Computed values

compound, symmetry, method, remark, excess enthalpy over a mechanical mixture of P-3m1 Cs2SO3 and P-3m1 Cs2SeO3 [meV atom⁻¹]
Cs4SeSO6, "P3m1, #156", r²SCAN+D3(BJ), doubtful: it includes the strain energy of another functional's geometry, 0.953